Compound  Symmetry  Theory  Result
CeHg3  P63/mmc  r2SCAN meta-GGA  average volume per atom 25.3 Å^3/atom
triclinic C₁₆H₂₀CaO₁₂P₂  #2  r2SCAN+rVV10  bulk modulus B 21 GPa
orthorhombic Pt₅Mg  #65  r2SCAN meta-GGA  modulus of rigidity 86.8 GPa; tensile modulus 231 GPa; Poisson's ratio ν 0.33; density 18.2 g/cm^3; inverse volume compressibility 226 GPa; universal anisotropy index A^U 0.39
AgInZrS4  Imma  HSE06 hybrid DFT  calculated min. direct gap 1.46 eV; calculated SOC-corrected band gap 1.45 eV